First-principles data

## PdPtS4, sheet, ε_biax = +1.5% in plane
rev-vdW-DF2 results
computed bandgap: 1.09 eV

## SrC2N2Se2 (space group C2/c, #15), under uniaxial strain of -1.2% in the [001] direction
DFT-PBEsol results
a: 10.41 angstrom
lattice constant b: 6.703 angstrom
c lattice constant: 8.017 angstrom
crystal density: 3.532 g/cm3
nearest-neighbor distance averaged over all atoms: 1.564 angstrom
minimum first-shell distance around C: 1.188 angstrom